Simulation summary

Within PBEsol, Bi substituting for Sn in SnSi3 (P-4m2) (1 in 8) is found to have a substitution energy of 1.04 eV. Within PBEsol, P substituting for O in MgO (I4/mmm) (under +0.8% of biaxial strain in the (001) plane, 1 in 27) (remark: doubtful: it includes the strain energy of another functional's geometry) is found to have a substitution energy of 9.41 eV. As substituting for S (next to 3 Zr) in ZrPtS2Se2 (P3m1) (1 in 8) was studied in rev-vdW-DF2, where its substitution energy equals 2.17 eV. Within PET-OMat-S (machine-learned potential), Nb_Ta in rhombohedral Hf2TaWC3 (R3m, No. 160) (sublattice concentration 1/4) is found to have a substitution energy of 0.32 eV.